- gas-phase reaction Fe(acac)3 + HF → FeF(acac)2 + Hacac, acac: acetylacetonato: ωB97M-V//PBE0-D3(BJ) (remark: not checked against measurements; a ground state's spin is unsure) ΔG (298 K, 1 bar) -5 kJ/mol, ΔG (500 K, 1 bar) -18 kJ/mol, ΔG (700 K, 1 bar) -30 kJ/mol
- non-crystalline HfO2 layer over a non-crystalline InGaZnO4 underlayer, added F atom (bonded to 2 Hf at 2.04 to 2.11 Å with an angle of 131°; 2.4 Å into the amorphous HfO2 from the interface) at an O vacancy with added 2 F (charge 0; 0.8 Å into the amorphous HfO2 from the interface) in a stack: r2SCAN ΔSCF on HSE06 geometries (remark: atoms' shifts narrowly missed their lab check; one small model of the interface; includes a wider rearrangement of the stack; atoms move off their sites) core-level F 1s binding energy (on a scale that puts the mean O 1s line of the amorphous HfO2 at 531 eV, calibrated to one measured line of each element) 685.87 eV
- diamond cubic Si [Fd-3m], Pt on Si's site next to Zn on Si's site, charge -1, spin 1/2, about Cs symmetry: PBEsol on HSE06 geometries (remark: sensitive to the k-mesh) spin population summed over all Pt atoms 0.08 electrons, spin population summed over all Si atoms 0.91 electrons, spin population summed over all Zn atoms 0.01 electrons
- clean Ru(0001) surface after addition of 7.9 O/nm², recoil ejection of O from the surface, single trajectory, topmost O bonded to 3 Ru atoms of the slab and given 5.819 eV of kinetic energy along the outward normal, 0.76 nm² supercell, T = 0 K: r2SCAN molecular dynamics outward normal displacement of O at t = 6.74 fs 0.53 Å, outward normal displacement of O at t = 15.64 fs 1.05 Å, outward normal displacement of O at t = 29.13 fs 1.58 Å, outward normal displacement of O at t = 43.7 fs 2.00 Å, outward normal displacement of O at t = 67.7 fs 2.55 Å
- VN [P-6m2], In_V, chemical potentials bounded by the elemental phases or spontaneous vacancy formation, competing compounds not considered: RPBE on r2SCAN geometries (remark: not checked against measurements; a structure wasn't relaxed in its final electronic state) In impurity formation energy in the V-rich limit, referenced to bulk In 6.62 eV, In impurity formation energy in the N-rich limit, referenced to bulk In 4.68 eV
- clean α-Al2O3(1-102) surface, surface O atom (bonded to H and 3 Al; donating an H bond to Br; 0.1 Å above the adsorbate-free surface's top heavy atom) beside reacted HBr (split into Br (on Al) and H (on O)), θ = 0.82 nm⁻²: r2SCAN on r2SCAN+rVV10 geometries (remark: other products may be lower) Q_Bader of O (ground state) -1.54 e, final-state Bader charge of O, including the core-hole charge -0.94 e
- ZnF2(110) with one added ZnF2 unit, ligand transfer F* + AlCl(CH3)2 → Cl* + AlF(CH3)2, which hands Cl to the added Zn atom (originally bonded to 5 F), 1.65 nm² slab cell: rev-vdW-DF2//r2SCAN+rVV10 (remark: not checked against measurements; the product has a lower form) ΔE_r from isolated reactants to desorbed products -0.46 eV, energy change on desorption of the gaseous product 1.82 eV
- 4H-SiC, Ti_Si-C_i pair, 4H polytype, charge -1, spin 1/2, on the quasi-cubic site of Si, about Cs symmetry, nucleus: Ti with 5 C at 1.91 to 2.09 Å, part of the defect, 1.91 Å from the atom with the most spin: HSE atomic spin population (Voronoi partitioning) 0.125 electrons, local s-channel spin population (PAW-sphere projection) 0.001 electrons, p contribution to the site's PAW-sphere spin magnetisation 0.001 electrons, d contribution to the site's PAW-sphere spin magnetisation 0.120 electrons
- HfO2(-111) (monoclinic, clean surface), ordered monolayer of the phosphonic acid C6H2F5O3P (R-PO(OH)2 → RPO3H* + H*, R = pentafluorophenyl, H* on a surface anion): rev-vdW-DF2 (remark: this kind of calculation missed its lab check; at one density or more, protons moved, so the layer isn't quite the equation's product) surface coverage giving the lowest energy per molecule, out of 2.29 and 3.44 2.29 molecules/nm²
- bare Ge(100) surface with buckled (asymmetric) dimers ordered p(2×2), reaction SiH3(NiPr2) → SiH3* + NiPr2* (dissociative adsorption), in-plane supercell area 1.28 nm²: r2SCAN+rVV10 r(Si-Ge), bond formed, in the product geometry 2.37 Å, r(N-Ge), bond formed, in the product geometry 1.86 Å
- near-surface N migration away from the bulk at Al-terminated θ-CuAl2(001), weakest-bound of 4 N adatoms per supercell (5.5 atoms/nm²), from its preferred site 2.15 to 5 Å below the surface to its preferred subsurface site in the top 2.15 Å, others still adsorbed: RPBE on rescaled rev-vdW-DF2 geometries (remark: not checked against measurements) overall activation barrier E_a (not ZPE-corrected) 1.00 eV
- bare Ta(110), Si atom (bonded to 4 Ta of the surface) of reacted Si2Cl6 (split into ClSi (on Ta), 5 × Cl (on Ta) and Si (on Ta)), coverage 0.81 per nm²: PBEsol ΔSCF on r2SCAN+rVV10 geometries (remark: its lab check passed, but had no case like this; other products may be lower) Si 2p3/2 core-level binding energy (CLBE, Fermi-level reference, aligned to one measured peak) 98.12 eV
- cubic La2O3 [Ia-3], Si on O's site: G₀W₀@r2SCAN + r2SCAN relaxation energies (remark: r2SCAN misplaces the host's 4f levels; an unsure finite-size correction; the host's gap may be too narrow; the carriers probably lie mostly on the host's atoms; not converged with the cell's size; not checked against measurements) (+5/+6) charge transition level above the VBM 2.63 eV, (+3/+4) charge transition level above the VBM 3.42 eV
- non-crystalline Ga2O3, O atom (bonded to 3 Ga at 1.86 to 2.03 Å), defect-free quenched configuration #6: r²SCAN (remark: such values missed their lab check; a learned potential made the glass) oxygen-17 quadrupolar coupling C_Q 4.02 MHz, EFG asymmetry parameter η 0.46
- Ru substituting for Co at the Σ9 (221)[1-10] symmetric tilt grain boundary in fluorite CoSi2, substituting on the most open Co site, one solute atom per 1.27 nm²: r²SCAN (remark: not checked against measurements) impurity segregation energy with respect to a substitutional lattice site in bulk CoSi2 (negative if bound) -0.80 eV
- V_N near the Si3N4/GaN interface on the polar faces of GaN, 1.4-Å depth in GaN relative to interface 1, (0001) (Ga-polar) GaN face adjoining Si3N4, bonded to 4 Ga atoms: HSE (remark: one site in one model; a lower state of another sort isn't counted; this method missed its lab check) U_eff (q = 0) 0.18 eV